We ran ωB97M-V/SMD//B3LYP-D4 on the aqueous cleavage of the Si-Br bond of SiH(SiH3)2-Br (a cluster model of silicon after a halogen's etch) by F⁻ (3 further explicit waters, etchant at 1 mol/L, associative path) (remark: this method missed its lab check; no saddle was found, so a constrained structure stands in for it) and found that its ΔE$_{elec}$ of TS1 (Si-F formation) vs. separated reactants is -28.7 kJ/mol and its electronic energy ΔE of the second TS (rupture of the Si–Br bond) measured from the separated reactants is -78.5 kJ/mol.
When the Si-Ge bond-breaking step in wet etching of SiGe (modeled by the SiH$_{2}$(OH)-Ge(SiH$_{3}$)$_{3}$ cluster) by liquid water (neat H₂O, associative path, 3 added explicit H₂O) is calculated with ωB97M-V/SMD//B3LYP-D4 (remark: this method missed its lab check; the vibrations don't confirm a saddle), the ΔE$_{elec}$ of TS1 (Si-O formation) vs. separated reactants is 5.4 kJ/mol.